- YV6Sn4 (R-3m): DFT-r2SCAN Fermi-level DOS projected onto Y 4d orbitals (per eV per Y atom) 0.24, Fermi-level DOS projected onto V 3d orbitals (per eV per V atom) 0.62, Fermi-level DOS projected onto Sn 5s orbitals (per eV per Sn atom) 0.006, Fermi-level DOS projected onto Sn 5p orbitals (per eV per Sn atom) 0.086